| formula | symmetry | system | theory | remark | result |
|---|---|---|---|---|---|
| stannite-type CuMn<sub>2</sub>InSe<sub>4</sub> | - | - | B3LYP | - | net magnetization 0.00 μB per atom |
| In<sub>2</sub>TeS | Pmn2<sub>1</sub>, #31 | - | r2SCAN | doubtful: it relaxed to a cell whose proportions differ from the given one's by over 8% | atomic volume 30.0 A^3/atom |
| hafnium silicate | I4<sub>1</sub>md, #109 | - | PET-OMAD-S (machine-learned potential) | doubtful: the cell and its end members may not have kept one structure | ΔE<sub>mix</sub> vs. P42/mnm SiO<sub>2</sub> and P42/mnm HfO<sub>2</sub> 154.7 meV per atom |
| AgAl3P2Se2 | P-4m2 | - | HSE06 | - | calculated E<sub>g</sub> (direct) 2.251 eV |
| In<sub>2</sub>Al<sub>5</sub>As<sub>4</sub>P<sub>3</sub> | R3m, #160 | -1% (0001) biaxial strain | r2SCAN | - | static dielectric constant κ 10.7 |
| spinel cadmium aluminate | - | shear strain of +3% between the [110] and [001] directions | PBEsol | without LO-TO splitting | maximum zone-center phonon frequency (no LO-TO splitting) 760 cm⁻¹ |
| ScPtNiZn | I-4m2, #119 | - | MACE-MPA-0 (machine-learned potential) | - | G<sub>Hill</sub> 47.70 GPa; VRH Young's modulus 129.0 GPa; C<sub>11</sub> 181.5 GPa; C<sub>12</sub> 109.2 GPa; C<sub>13</sub> 136.2 GPa; C<sub>33</sub> 194.3 GPa |
| MnNi<sub>3</sub>Ga<sub>2</sub> | P-3m1, #164 | +0.75% (0001) biaxial strain | r2SCAN+rVV10 | - | density of states within about 0.2 eV of the Fermi energy 0.589 states/eV per atom; spin polarisation near the Fermi level -30.24 %; max. atomic spin moment m<sub>s</sub> 3.791 Bohr magnetons; ΔE vs. the undeformed cell 1.567 meV per atom; half-trace of the in-plane stress tensor (compression negative) 2.707 GPa |
| MgZn4S5 | I-4 | - | r2SCAN | without LO-TO splitting | maximum zone-center phonon frequency (no LO-TO splitting) 363 cm⁻¹ |
| Na<sub>2</sub>BeGeSe<sub>2</sub>S<sub>2</sub> | C2, #5 | - | PBEsol | - | static dielectric constant κ 9.9 |
| Al<sub>5</sub>As<sub>2</sub>Sb<sub>3</sub> | R-3m, #166 | - | MACE-MPA-0 (machine-learned potential) | - | enthalpy of formation -0.06 eV per atom |
| NaCaLaF<sub>6</sub> | P3, #143 | -2% (0001) biaxial strain | DD-RSH-CAM | - | calculated E<sub>g</sub> (direct) 13.67 eV |
| MgZnO<sub>2</sub> | P-3m1, #164 | - | PET-OMat-S (machine-learned potential) | - | atomic volume 9.9 A^3/atom |
| V<sub>5</sub>Mo | P4/mmm, #123 | - | vdW-DF2 | - | atomic volume 14.5 A^3/atom |
| Nb<sub>5</sub>Pd | Cmmm, #65 | +2% (010) biaxial strain | PBEsol | - | density of states within about 0.2 eV of the Fermi energy 0.864 states/eV per atom; ΔE vs. the undeformed cell 11.02 meV per atom; half-trace of the in-plane stress tensor (compression negative) 5.183 GPa |
| Pd<sub>3</sub>In<sub>2</sub> | P-3m1, #164 | - | HSE12 | - | density of states within about 0.2 eV of the Fermi energy 0.386 states/eV per atom |